Formula, Space group, Case, Functional, Remark, Result, experimental value
β-SnTe(001) surface, -, 12.5 Å film, PET-OMat-S (machine-learned potential), -, E_surf 0.11 J/m2, -
Al3CoRu2, #65, "neutral missing Ru atom, 24-atom cell", LDA, doubtful, DOS within ~0.4 eV of EF 0.617 states/eV per atom, -
Al7BN8, #156, -, PBE, -, enthalpy of mixing ΔH_mix from the P63mc end members AlN and BN 108.4 meV per atom, -
tellurobismuthite (Bi2Te3), -, "2D sheet, 1 layer", r2SCAN+D3(BJ), -, ionisation energy 5.61 eV, Bi2Te3 (R-3m): ionisation energy = 5.3 eV (photoemission threshold)
Pb3Se2Te(010) surface, #15, 19.8 Å film, PET-OMAD-S (machine-learned potential), -, E_surf 0.38 J/m2, -
SnGa(100) surface, #119, 16.6 Å film, PBE, -, E_surf 0.24 J/m2, -
AgIn, P3m1, "(11-20) surface, 7.8 Å film", PBEsol, doubtful, DOS within ~0.2 eV of EF 0.342 states/eV per atom, -
ScHfCo2, Fm-3m, "(110) surface, 4.4 Å film", PBE, -, DOS within ~0.2 eV of EF 0.947 states/eV per atom; maximum local spin moment 0.000 μ_B, -
Cu2ThSi2, #139, "Th-site Sr, 1 in 5", r2SCAN+D3(BJ)-ATM, -, substitutional energy 0.79 eV, -
NbTaO5, #26, "neutral antisite Nb on the Ta sublattice, 28-atom cell", HSEsol, -, calculated width of the largest electronic gap close to EF 3.978 eV; calculated HOMO-LUMO gap 3.978 eV, -
WMo3S2Se6, Cm, "neutral Mo vacancy (site 1 of 3), 24-atom cell", GFN1-xTB (tight binding), doubtful: it relaxed to a cell whose proportions differ from the given one's by over 8%, calculated HOMO-LUMO gap 0.000 eV, -
Zn2Cd5SSe6, #160, -, PBEsol, -, length of lattice vector a 4.175 Å; unit cell dimension c 72.12 Å, -
SnGe4CSi14, #1, -, GFN1-xTB (tight binding), -, CBM effective mass 0.37 m_0, -
In2ScYN4, #166, -, MACE-MPA-0 (machine-learned potential), -, formation energy per atom -0.75 eV/atom, -
Co7Zr4Si6, #229, "Zr-site Hf, 1 in 8", PBEsol, -, DOS within ~0.4 eV of EF 0.529 states/eV per atom, -
PtSeTe, #156, "neutral antisite Se on the Te sublattice, 27-atom cell, from the pure elements", LDA, doubtful: it includes the strain energy of another functional's geometry, formation energy 0.17 eV, -